{"compound": "Mg3PdZn2", "space_group": "P4/mmm", "method": "r2SCAN", "plasma frequency ωp [eV]": 7.03, "RMS Fermi velocity [×10⁵ m/s]": 11.0, "figure of merit ρ0λ [×10⁻¹⁶ Ω m²]": 11.5, "minimum plasma energy ħω_p [eV]": 6.35, "maximum plasma energy ħω_p [eV]": 7.35, "resistivity × MFP along the best axis [×10⁻¹⁶ Ω m²]": 11.0}
{"compound": "LaNi", "space_group": "Pnma", "method": "r2SCAN", "plasma frequency ωp [eV]": 2.92, "RMS Fermi velocity [×10⁵ m/s]": 3.14, "figure of merit ρ0λ [×10⁻¹⁶ Ω m²]": 19.8, "minimum plasma energy ħω_p [eV]": 2.38, "maximum plasma energy ħω_p [eV]": 3.59, "resistivity × MFP along the best axis [×10⁻¹⁶ Ω m²]": 13.2}
{"compound": "La4AgSn8", "space_group": "Pmm2", "method": "r2SCAN", "plasma frequency ωp [eV]": 3.35, "RMS Fermi velocity [×10⁵ m/s]": 5.27, "figure of merit ρ0λ [×10⁻¹⁶ Ω m²]": 27.4, "minimum plasma energy ħω_p [eV]": 1.25, "maximum plasma energy ħω_p [eV]": 4.32, "resistivity × MFP along the best axis [×10⁻¹⁶ Ω m²]": 16.8}
{"compound": "LaAg4Ga2", "space_group": "Cmmm", "method": "r2SCAN", "plasma frequency ωp [eV]": 5.01, "RMS Fermi velocity [×10⁵ m/s]": 6.55, "figure of merit ρ0λ [×10⁻¹⁶ Ω m²]": 13.8, "minimum plasma energy ħω_p [eV]": 4.86, "maximum plasma energy ħω_p [eV]": 5.29, "resistivity × MFP along the best axis [×10⁻¹⁶ Ω m²]": 13.2}
{"compound": "PdInSb", "space_group": "F-43m", "method": "r2SCAN", "plasma frequency ωp [eV]": 5.70, "RMS Fermi velocity [×10⁵ m/s]": 9.39, "figure of merit ρ0λ [×10⁻¹⁶ Ω m²]": 14.5}
{"compound": "Yb5Si3O12S", "space_group": "P63/m", "method": "r2SCAN", "plasma frequency ωp [eV]": 0.68, "RMS Fermi velocity [×10⁵ m/s]": 0.41, "figure of merit ρ0λ [×10⁻¹⁶ Ω m²]": 133, "minimum plasma energy ħω_p [eV]": 0.12, "maximum plasma energy ħω_p [eV]": 1.17, "resistivity × MFP along the best axis [×10⁻¹⁶ Ω m²]": 60.8}
{"compound": "Sr2LaInN", "space_group": "P4/mmm", "method": "r²SCAN+rVV10", "plasma frequency ωp [eV]": 2.13, "RMS Fermi velocity [×10⁵ m/s]": 3.77, "figure of merit ρ0λ [×10⁻¹⁶ Ω m²]": 45.2, "minimum plasma energy ħω_p [eV]": 2.01, "maximum plasma energy ħω_p [eV]": 2.36, "resistivity × MFP along the best axis [×10⁻¹⁶ Ω m²]": 38.2}
{"compound": "MoFeP", "space_group": "Pnma", "method": "r2SCAN", "plasma frequency ωp [eV]": 1.45, "RMS Fermi velocity [×10⁵ m/s]": 1.66, "figure of merit ρ0λ [×10⁻¹⁶ Ω m²]": 43.3, "minimum plasma energy ħω_p [eV]": 1.35, "maximum plasma energy ħω_p [eV]": 1.56, "resistivity × MFP along the best axis [×10⁻¹⁶ Ω m²]": 40.3}
{"compound": "Sr3Co4Ge4", "space_group": "I-43m", "method": "r2SCAN", "plasma frequency ωp [eV]": 1.19, "RMS Fermi velocity [×10⁵ m/s]": 2.12, "figure of merit ρ0λ [×10⁻¹⁶ Ω m²]": 81.4}
{"compound": "Hf3Co4Si4", "space_group": "Immm", "method": "r2SCAN", "plasma frequency ωp [eV]": 2.43, "RMS Fermi velocity [×10⁵ m/s]": 2.70, "figure of merit ρ0λ [×10⁻¹⁶ Ω m²]": 24.4, "minimum plasma energy ħω_p [eV]": 1.67, "maximum plasma energy ħω_p [eV]": 3.13, "resistivity × MFP along the best axis [×10⁻¹⁶ Ω m²]": 15.5}
{"compound": "La2Ir5Zn5", "space_group": "Pmmm", "method": "r2SCAN", "plasma frequency ωp [eV]": 4.44, "RMS Fermi velocity [×10⁵ m/s]": 4.65, "figure of merit ρ0λ [×10⁻¹⁶ Ω m²]": 13.1, "minimum plasma energy ħω_p [eV]": 2.92, "maximum plasma energy ħω_p [eV]": 6.16, "resistivity × MFP along the best axis [×10⁻¹⁶ Ω m²]": 7.56}
{"compound": "Zr8NS2", "space_group": "C2/m", "method": "r2SCAN", "plasma frequency ωp [eV]": 2.83, "RMS Fermi velocity [×10⁵ m/s]": 2.55, "figure of merit ρ0λ [×10⁻¹⁶ Ω m²]": 16.9, "minimum plasma energy ħω_p [eV]": 2.42, "maximum plasma energy ħω_p [eV]": 3.06, "resistivity × MFP along the best axis [×10⁻¹⁶ Ω m²]": 14.5}
{"compound": "Ca2Pd5InAl2", "space_group": "P4/mbm", "method": "r2SCAN", "plasma frequency ωp [eV]": 4.06, "RMS Fermi velocity [×10⁵ m/s]": 5.57, "figure of merit ρ0λ [×10⁻¹⁶ Ω m²]": 18.4, "minimum plasma energy ħω_p [eV]": 3.84, "maximum plasma energy ħω_p [eV]": 4.48, "resistivity × MFP along the best axis [×10⁻¹⁶ Ω m²]": 16.2}
{"compound": "Ta6MnAl", "space_group": "Pm-3", "method": "r2SCAN", "plasma frequency ωp [eV]": 3.24, "RMS Fermi velocity [×10⁵ m/s]": 3.08, "figure of merit ρ0λ [×10⁻¹⁶ Ω m²]": 16.2, "current spin polarisation P [%]": 37}
{"compound": "Sc5Si2S2", "space_group": "Cmce", "method": "r2SCAN", "plasma frequency ωp [eV]": 2.14, "RMS Fermi velocity [×10⁵ m/s]": 2.20, "figure of merit ρ0λ [×10⁻¹⁶ Ω m²]": 25.3, "minimum plasma energy ħω_p [eV]": 1.98, "maximum plasma energy ħω_p [eV]": 2.42, "resistivity × MFP along the best axis [×10⁻¹⁶ Ω m²]": 20.3}
{"compound": "Hf2Ru3Ga2", "space_group": "C2/m", "method": "r2SCAN", "plasma frequency ωp [eV]": 3.21, "RMS Fermi velocity [×10⁵ m/s]": 3.45, "figure of merit ρ0λ [×10⁻¹⁶ Ω m²]": 17.9, "minimum plasma energy ħω_p [eV]": 2.93, "maximum plasma energy ħω_p [eV]": 3.69, "resistivity × MFP along the best axis [×10⁻¹⁶ Ω m²]": 13.9}